Compound	Case	Functional	Remark	Mean energy of the minority-spin Ta d level in the conduction band (above the valence band edge) [eV]	Bottom of the minority-spin Ta d level in the conduction band (above the valence band edge) [eV]	Top of the minority-spin Ta d level in the conduction band (above the valence band edge) [eV]	Electron filling of the minority-spin tantalum d level within the conduction band [%]	Share on Ta of the minority-spin Ta d level in the conduction band [%]
C2/m β-Ga₂O₃ with 1.67% Ta substitution on the Ga sublattice (6.3×10²⁰ dopants/cm³)	neutral dopants periodically arranged on sites with 6-fold oxygen coordination, undoped lattice constants from r2SCAN, SOC omitted	LAK on r2SCAN geometries	not checked against measurements	5.40	5.17	5.73	0.0	61
Ta-doped InGaZnO₄ (R3m, 25% of In sites substituted, 3.1×10²¹ cm⁻³)	crystal with separate Ga and Zn layers, neutral dopants in a periodic supercell, undoped r2SCAN lattice parameters, without SOC	LAK on r2SCAN geometries	not checked against measurements	4.95	4.12	6.07	0.0	53